First-principles data

Compound & Method & Remark & Result \\
\hline
single Ag adatom at a triangular-microfacet step edge (B step) on the (0001) face of Zn & transition-state theory on RPBE with r2SCAN+rVV10's prefactor & the same calculation in r2SCAN+rVV10 missed its lab check on barriers; the prefactor is assumed, and may be tenfold off; only a scale, as the barrier is under 3 kT & single-path rate of adatom descent at the step via atomic exchange at 25 °C 4e+11 s⁻¹; single-path rate of adatom descent at the step via atomic exchange at 100 °C 5.1e+11 s⁻¹; single-path rate of adatom descent at the step via atomic exchange at 250 °C 6.6e+11 s⁻¹; single-path rate of adatom descent at the step via atomic exchange at 400 °C 7.6e+11 s⁻¹ \\
single tungsten adatom at an A-type step, with its square microfacet, on Re(0001) & transition-state theory on r2SCAN+rVV10 & this method missed its lab check on barriers; the prefactor is assumed, and may be tenfold off & single-path rate of adatom descent at the step via atomic exchange at 25 °C 4.2 s⁻¹; single-path rate of adatom descent at the step via atomic exchange at 100 °C 980 s⁻¹; single-path rate of adatom descent at the step via atomic exchange at 250 °C 490000 s⁻¹; single-path rate of adatom descent at the step via atomic exchange at 400 °C 1.5e+07 s⁻¹ \\
a single Pt adatom at an A step (with a square microfacet) of Zr(0001) & transition-state theory on r2SCAN+rVV10 with PBEsol's prefactor & this method missed its lab check on barriers; the slab's magnetism may be an artefact; the prefactor is assumed, and may be tenfold off & single-path rate of adatom descent at the step via atomic exchange at 25 °C 5.4e+06 s⁻¹; single-path rate of adatom descent at the step via atomic exchange at 100 °C 7.2e+07 s⁻¹; single-path rate of adatom descent at the step via atomic exchange at 250 °C 1.4e+09 s⁻¹; single-path rate of adatom descent at the step via atomic exchange at 400 °C 7.2e+09 s⁻¹ \\
single iridium adatom at an A-type step, with its square microfacet, on Os(0001) & transition-state theory on RPBE with r2SCAN+rVV10's prefactor & the same calculation in r2SCAN+rVV10 missed its lab check on barriers; the prefactor is assumed, and may be tenfold off & single-path rate of adatom descent at the step via atomic exchange at 25 °C 9.9e-06 s⁻¹; single-path rate of adatom descent at the step via atomic exchange at 100 °C 0.032 s⁻¹; single-path rate of adatom descent at the step via atomic exchange at 250 °C 330 s⁻¹; single-path rate of adatom descent at the step via atomic exchange at 400 °C 55000 s⁻¹ \\
single Hf atom adsorbed at a close-packed step of Cu(100) & transition-state theory on PBEsol with r2SCAN+rVV10's prefactor & the same calculation in r2SCAN+rVV10 missed its lab check on barriers; the adatom is metastable, as it's lower once it enters or rearranges the surface; the prefactor is assumed, and may be tenfold off & single-path rate of adatom descent at the step via atomic exchange at 25 °C 2.3e+07 s⁻¹; single-path rate of adatom descent at the step via atomic exchange at 100 °C 2.2e+08 s⁻¹; single-path rate of adatom descent at the step via atomic exchange at 250 °C 2.9e+09 s⁻¹; single-path rate of adatom descent at the step via atomic exchange at 400 °C 1.2e+10 s⁻¹ \\
single zinc adatom at an A-type step, with its square microfacet, on Au(111) & transition-state theory on PBEsol with r2SCAN+rVV10's prefactor & the same calculation in r2SCAN+rVV10 missed its lab check on barriers; the prefactor is assumed, and may be tenfold off & single-path rate of adatom descent at the step via atomic exchange at 25 °C 1.4e+10 s⁻¹; single-path rate of adatom descent at the step via atomic exchange at 100 °C 3.8e+10 s⁻¹ \\
single Ag adatom at a close-packed step of fcc Co(100) & transition-state theory on RPBE & the same calculation in r2SCAN+rVV10 missed its lab check on barriers; the prefactor is assumed, and may be tenfold off & single-path rate of adatom descent at the step via atomic exchange at 25 °C 1e-05 s⁻¹; single-path rate of adatom descent at the step via atomic exchange at 100 °C 0.030 s⁻¹; single-path rate of adatom descent at the step via atomic exchange at 250 °C 260 s⁻¹; single-path rate of adatom descent at the step via atomic exchange at 400 °C 40000 s⁻¹ \\
a single Hf adatom at a B step (with a triangular microfacet) of Pt(111) & transition-state theory on PBEsol & the same calculation in r2SCAN+rVV10 missed its lab check on barriers; the adatom is metastable, as it's lower once it enters or rearranges the surface; the prefactor is assumed, and may be tenfold off & single-path rate of adatom descent at the step via atomic exchange at 25 °C 1.1e+11 s⁻¹ \\
single Zr adatom at a triangular-microfacet step edge (B step) on the (111) face of Pd & transition-state theory on PBEsol & the same calculation in r2SCAN+rVV10 missed its lab check on barriers; the adatom is metastable, as it's lower once it enters or rearranges the surface; the program warned about an electronic state; the prefactor is assumed, and may be tenfold off; only a scale, as the barrier is under 3 kT & single-path rate of adatom descent at the step via atomic exchange at 25 °C 2.8e+12 s⁻¹; single-path rate of adatom descent at the step via atomic exchange at 100 °C 2.8e+12 s⁻¹; single-path rate of adatom descent at the step via atomic exchange at 250 °C 2.8e+12 s⁻¹; single-path rate of adatom descent at the step via atomic exchange at 400 °C 2.9e+12 s⁻¹ \\